First-principles data

Compound, Space group, Case, Theory, Largest screened d-shell local moment in the paramagnetic phase [Bohr magnetons], Largest instantaneous d-shell moment m_inst [Bohr magnetons]
Mg4CuO5, #139, "point defect Li_Cu, 1 in 5", PBEsol+DMFT, 0.822, 0.992
(10-11) Cr2Pd2C surface, #166, 4.8 Å film, PBEsol+DMFT, 3.055, 3.392
MnPt5As, #123, -, PBEsol+DMFT, 4.093, 4.179
YNi2GeP, I4mm, "neutral Ge vacancy, 25-atom cell", PBEsol+DMFT, 0.071, 0.981
LuVO3, Pnma, -, PBEsol+DMFT, 1.919, 2.137
LaIrCoP2, #119, -, PBEsol+DMFT, 0.259, 1.402
MnFeHfSi2, I-4m2, "neutral Fe vacancy, 25-atom cell", PBEsol+DMFT, 2.435, 2.858
Sc3Fe7Ga2, #12, -, PBEsol+DMFT, 1.250, 2.130
1T-hafnium disulfide, -, "point defect Mn_Hf, 1 in 9", PBEsol+DMFT, 3.281, 3.498
wurtzite-stannite copper zinc silicon selenide, -, "point defect Nb_Si, 1 in 4", PBEsol+DMFT, 1.018, 1.820
Mo4AlGeC2, P-6m2, "Ga substituting for Ge, 1 in 4", PBEsol+DMFT, 0.101, 1.744
ZnPbTi4N2, #187, -, PBEsol+DMFT, 0.137, 1.581